Computed values

DFT (r2SCAN) gives Sc3RhZn (Cmcm) a mean Bader charge on scandium atoms of 1.21 e, a mean Bader charge on rhodium atoms of -2.36 e and a mean Bader charge on zinc atoms of -1.26 e. DFT (r2SCAN) gives Ga$_4$Zr$_5$ (P6$_3$/mcm, #193) an electronic DOS at the Fermi energy of 0.85 per eV per atom. In experiments on Mn3.5Ga0.5N (alloy, perovskite, Pm-3m), the saturation moment per atom is 0.143 μB (0 K). DFT (r2SCAN) predicts that Mn7GaN2 (P4/mmm) has a net magnetization of 0.92 T and a spin polarisation P(E$_F$) of -45 %. r2SCAN+U gives KCuScF6 (C2) a net magnetization of 0.081 T.